Task: estimate the WC result for NiAuIn (F-43m).
Answer: calculated band gap 0.00 eV

Task: estimate the PET-MAD-S 1.6 (machine-learned potential) result for Ti3VCN3 (R3m).
Answer: stiffness matrix element C44 184.7 GPa, Poisson's ratio (Hill) 0.251, longitudinal acoustic velocity (polycrystalline average) 9.209 km s⁻¹, isotropic aggregate V_S 5.311 km s⁻¹ and Debye temperature from elastic constants 830.6 K

Task: estimate the PBEsol result for TaMoPtNi (Pmmm).
Answer: lowest ω_opt(Γ) (< 0 if imaginary) 125.1 1/cm, electron-phonon coupling constant λ 0.359 and mean free path of electrons at 300 K 7.640 nm

Task: estimate the r²SCAN+D3(BJ) result for Sn2PtS4Se2 (P3m1).
Answer: calculated band gap 0.50 eV

Q: What does PBEsol+DMFT give for LaZrCo2Si2 (P-3m1)?
A: The max. long-lived d moment (PM state) is 0.265 μ_B, the maximum instantaneous local moment of a d shell is 1.444 μ_B and the effective mass enhancement is 1.333.

Q: What does PBEsol give for Pt2Cu (C2/c) (in the unit cell of Al2Cu)?
A: The density of states N(E) averaged over approximately E_F ± 0.2 eV is 1.252 states/eV per atom, the polarization-averaged intraband plasma energy is 4.460 eV and the ⟨ρλ⟩ (orientational average) is 7.961 10⁻¹⁶ Ω m².

In the lab, unstrained CdAs2 (I4122) shows a = 7.95, c = 4.67 Å (powder, X-ray diffraction) and a density of 5.8 g/cm³ (directly measured).
Task: estimate the PBEsol result for CdAs2 (I4122) (-2% isotropic strain within the (001) plane).
Answer: unit-cell edge length a 7.800 angstrom, c lattice constant 4.752 angstrom, density 6.024 g/cm3, mean nearest-neighbor separation 2.528 angstrom, minimum distance from As to its nearest neighbors 2.454 angstrom and longest As–neighbour distance in the first coordination sphere 2.677 angstrom

Q: What does MS-PBEl give for CaMgRh2O2 (Fmmm)?
A: The average volume per atom is 14.6 Å3/atom.